Computed values

1. Rb2Bi2ZrSe6 (P-31m): r²SCAN+rVV10 net moment 0.00 μB/atom
2. Mg3Ni2H12 (P-4m2): r²SCAN net moment 0.00 μB/atom
3. TiTaOs2 (Cmmm): GGA-PBE net moment 0.00 μB/atom
4. Cs2MoF6 (P-3m1): GGA-PBE net moment 0.22 μB/atom
5. NdRe2Si2 (I4/mmm): r²SCAN (remark: 4f moments left out) net moment 0.00 μB/atom
6. YZr4Pb3Se (Cmcm): r²SCAN net moment 0.00 μB/atom
7. K3CrS4 (P-421c): r²SCAN net moment 0.12 μB/atom
8. Ca2CrO3 (Immm): HSE net moment 0.00 μB/atom
9. Li2ZnO2 (P-42m): r²SCANh net moment 0.00 μB/atom
10. Li3Co2RuO6 (C2/m): r²SCAN+U (remark: the magnetic order is undecided) net moment 0.00 μB/atom
11. SrCuSeF (P4/nmm): r²SCAN+rVV10 net moment 0.00 μB/atom
12. LiMgPdGe (F-43m): GGA-PBE net moment 0.00 μB/atom
13. Ac2TiSeS4 (P21): r²SCAN+rVV10 net moment 0.00 μB/atom
14. NiPdCl6 (R-3): r²SCAN+rVV10 net moment 0.00 μB/atom
15. PtGa (P213): GGA-PBE net moment 0.00 μB/atom
16. CuAu-ordered CuGaS2 (P-4m2): r²SCAN+rVV10 net moment 0.00 μB/atom
17. InSb (Pmma): r²SCAN net moment 0.00 μB/atom
18. PdPS (C2/c): GGA-PBE net moment 0.00 μB/atom
19. Rb2CuRhBr6 (Fm-3m): HSEsol net moment 0.00 μB/atom
20. EuTe2 (Pnma): GGA-PBE net moment 0.00 μB/atom
21. ZrMoZn (Imma): r²SCAN net moment 0.00 μB/atom
22. lead chloride iodide (F-43m): r²SCAN+rVV10 net moment 0.00 μB/atom
23. MnRhO3 (R-3): r²SCAN+U net moment 0.80 μB/atom
24. CrF2 (C2/m): r²SCAN+U net moment 0.00 μB/atom